Cu3Pt4 (R3, no. 146), Pd substitutional on Pt (site 1 of 2), 1 of 16 replaced; r2SCAN; substitutional energy 0.07 eV
LaBaSb (I4/mmm, no. 139); r2SCAN-L; density of states N(E) averaged over approximately E_F ± 0.4 eV 1.116 states/eV per atom
GaCo2Sc3 (P4/mmm, no. 123), neutral Sc vacancy (13-fold site), simulation box of 24 atoms; rev-vdW-DF2; density of states N(E) averaged over approximately E_F ± 0.4 eV 0.582 states/eV per atom; spin polarisation near the Fermi level 1.64 %; maximum local spin moment 0.441 Bohr magnetons
RbO3 (P21/c), (001) surface, 11.2 Å film; r2SCAN; E_vac − E_CBM 3.49 eV
V2W2BC3 (Cm); PET-OMAD-S (machine-learned potential); G_Hill 126.0 GPa; E_Hill 334.3 GPa; highest zone-center phonon frequency of the computed cell 663.3 1/cm; Poisson's ratio ν_H in the Hill approximation 0.327; polycrystalline longitudinal sound velocity 6.528 km s⁻¹; transverse wave speed c_T in a polycrystalline solid 3.309 km s⁻¹
Rh4SiP (R-3m, no. 166), Se substitutional on P, 1 of 4 replaced; optB86b-vdW; density of states N(E) averaged over approximately E_F ± 0.4 eV 0.515 states/eV per atom
Li2RaGeTeSe3 (Cm); PBEsol; E_form -1.04 eV per atom
In2AgPo3At (P1, no. 1), Zn substitutional on In (next to 4 Po), 1 of 8 replaced; PET-MAD-S 1.6 (machine-learned potential); substitutional energy 0.41 eV
TiCl2 (R3m, no. 160), nanosheet, number of layers: 2; r2SCAN+D3(BJ); cleavage energy E_cl 0.34 J/m2
Ba2TiRuO6 (P4/mmm), neutral O interstitial, 30-atom cell; r2SCAN+D3(BJ)-ATM; density of states N(E) averaged over approximately E_F ± 0.4 eV 0.151 states/eV per atom; spin polarisation near the Fermi level -58.97 %; total spin magnetic moment of the cell 6.064 Bohr magnetons; maximum local spin moment 1.270 Bohr magnetons
LiHSe (Cc, no. 9), As substitutional on Se, 1 of 24 replaced; r2SCAN+rVV10; total spin magnetic moment of the cell 1 Bohr magnetons
GaIn8Pt3 (Pm-3m, no. 221), (111) face, 11.1 Å thick; PBEsol; WF 4.14 eV
ordered Hg0.4Zn0.6Se0.6Te0.4 (Cm, no. 8), Mg substitutional on Zn (site 1 of 3), 1 of 9 replaced; GAM (remark: doubtful: it includes the strain energy of another functional's geometry); substitutional energy -0.29 eV
Al2Mg3SiO8 (Cm, no. 8); PBEsol; cell volume per atom 10.0 Å^3/atom
LaNiO6I (P312), (11-20) surface, 10.4 Å film; SOGGA; E_vac − E_CBM 5.18 eV
ordered Ni2Ge0.5Si0.5 (P4mm, no. 99), neutral Si vacancy, simulation box of 24 atoms; r2SCAN; density of states N(E) averaged over approximately E_F ± 0.4 eV 0.545 states/eV per atom